DFT results

Crystal & System & Functional & Shortest Hf-N distance (center to ligand) [Å] & Longest Hf-N distance (center to ligand) [Å] & Hf-S distance [Å] & Smallest N-Hf-N angle [degrees] & Largest N-Hf-N angle [degrees] & Smallest N-Hf-S angle [degrees] \\
\hline
gaseous Hf(NMe2)3(SMe) & name: tris(dimethylamido)(methanethiolato)hafnium & ωB97X-D3(BJ) & 2.020 & 2.031 & 2.477 & 108 & 111 & 108 \\